First-principles data

NaCaIrH6 (P4/nmm), -0.8% biaxial strain in the (001) plane / HSE / calculated band gap Eg 4.80 eV
monoclinic ordered WSe1.25Te0.75 (Cm, no. 8), +2.4% axial strain in the [010] direction / HSE06@PBE / calculated band gap Eg 1.26 eV
monoclinic SnGeS2Se2 (Cm, no. 8), +2% (100) biaxial strain / HSE06+D3 / calculated band gap Eg 1.31 eV
trigonal YSc4GaN6 (P3m1, no. 156) / optB88-vdW / calculated band gap Eg 0.30 eV
trigonal Li2ThBi2 (P-3m1, no. 164) / HSE / calculated band gap Eg 0.67 eV
trigonal Rb2NaCoH6 (P-3m1, no. 164) / HSEsol / calculated band gap Eg 4.09 eV
Th3P4-type Sm3S4 / HISS / calculated band gap Eg 0.00 eV
cubic Hf3InN (Pm-3m, no. 221) / HSE / calculated band gap Eg 0.00 eV
monoclinic LiLu2OsO6 (P2_1/c, no. 14) / BEEF-vdW / calculated band gap Eg 0.29 eV
rhombohedral ordered Ba0.5Ca0.5Zn (R3m, no. 160) / HISS / calculated band gap Eg 0.00 eV
Ca2Ag (Pnma) / BLYP / calculated band gap Eg 0.00 eV
trigonal Hf2VS5Te (P3m1, no. 156), constrained to the Hf2TaS5Te lattice / PBEsol+DMFT / calculated band gap Eg 0.00 eV
rhombohedral B5PAs4 (R3m, no. 160) / HSE / calculated band gap Eg 1.80 eV
rhombohedral TaNb2WC4 (R3m, no. 160), ordered R3m structure with 20% unlike-atom pairs / HSE / calculated band gap Eg 0.00 eV
triclinic C5H5NSe3 (P-1, no. 2), constrained to the C5H5NTe3 lattice / HISS / calculated band gap Eg 1.71 eV
monoclinic Ge6SnSi3C6 (Pm, no. 6), +2% biaxial strain in (001), no Poisson relaxation / HSE / calculated band gap Eg 0.82 eV
monoclinic Sr2Ge3Se8 (C2/m, no. 12), at a pressure of 1 GPa / HSE / calculated band gap Eg 0.52 eV
orthorhombic MgZr3Ir2NiIn2 (Amm2, no. 38) / HSE12s / calculated band gap Eg 0.00 eV
tetragonal GdSH (P4/nmm, no. 129) / HSE06+SOC / calculated band gap Eg 0.32 eV
rhombohedral Ga4Al3NP6 (R3m, no. 160) / evGW0@r2SCAN / calculated band gap Eg 1.43 eV
LiY2RuO6 (C2/m) / HSE / calculated band gap Eg 2.21 eV
tetragonal CuAl2PSe2 (I-4m2, no. 119), constrained to the CuAl2PTe2 lattice / HSE / calculated band gap Eg 1.65 eV
D022 VAl3 / r²SCAN / calculated band gap Eg 0.00 eV
cubic ZrPdAuPb (F-43m, no. 216) / optB88-vdW / calculated band gap Eg 0.00 eV